[PBEsol ΔSCF on r2SCAN+rVV10 geometries] bare InP (110) substrate, surface P atom (bonded to 3 In, and to Hf of the adsorbate; 0.4 Å below the adsorbate-free surface's top heavy atom) beside intact adsorbed HfCl4, adsorbed at a surface density of 0.68 × 10¹⁴ per cm² (remark: its lab check passed, but had no case like this): P 2p3/2 core-level binding energy (CLBE, from the surface's pre-adsorption vacuum level, aligned to one measured peak) = 133.77 eV, P 2p3/2 CLS relative to the substrate component = 0.27 eV
[r2SCAN-D4//rev-vdW-DF2] solid Si3NH9 (SMILES [SiH3]N([SiH3])[SiH3]), molecular solid crystallizing in P-1, primitive cell containing 2 formula units (remark: the same calculation in rev-vdW-DF2 missed its lab check on differences between like compounds): static sublimation energy without vibrational contributions = 52.4 kJ mol⁻¹, Δ_subH at 298 K = 47.0 kJ mol⁻¹, D4 dispersion contribution to the static sublimation energy = 32.9 kJ mol⁻¹